Simulation summary

Formula & Symmetry & System & Functional & Remark & Electron effective mass m* [mₑ] & experiment \\
\hline
cubic ZrSrO$_{3}$ & Pm$\bar{3}$m & - & PBE & - & 0.51 & - \\
In$_{3}$ScO$_{6}$ & P$\bar{3}$m1 & - & mBJ & - & 0.38 & - \\
K$_{2}$SeBr$_{6}$ & Fm$\bar{3}$m & +1% uniaxial strain parallel to [110] & LDA & doubtful & 0.26 & - \\
3C-SiC & - & +0.5% isotropic strain within the (001) plane & PBEsol & - & 0.29 & unstrained SiC (zincblende, F-43m): electron mass 0.31 m_e \\